When the band of the antisymmetric deformation of CH3 bonded to Si (6 modes per cell) at the reacting site after the step N-H* + SiMe3(NMe2) → N-SiMe3* + HNMe2 on (101) surface of α-cristobalite SiO2 with 4.9 NH2 groups per nm² (supercell cross-section 1.6 nm²) is calculated with PBEsol (remark: such values missed their lab check in r2SCAN+rVV10; one of several forms of this termination; the product may have lower forms), the harmonic vibrational frequency (intensity-weighted average) is 1385 1/cm.
When a Ga atom (bonded to 5 O; to 4 O without the defect; 2.40 Å from the defect) at interstitial H (charge -1; as a hydroxyl; nearest metals Ga at 2.3 Å, Ga at 2.4 Å, Zn at 2.4 Å, In at 2.6 Å and Zn at 2.7 Å) in InGaZnO4 in the amorphous state is calculated with r2SCAN (remark: not checked against measurements; a learned potential made the glass; it may ionize in a larger cell; metals trap two of the electrons, and in HSE06 such forms are almost never as stable as charge +1; includes a lasting rearrangement of the glass; without the cell's charged background, about 0.2 eV higher per unit of positive charge; with the core hole its sign may differ), the initial-state ΔBE(Ga 1s) vs. the Ga mean in the defect-free film is 0.19 eV and the defect-induced initial-state shift in the Ga 1s binding energy of the same atom is -0.37 eV.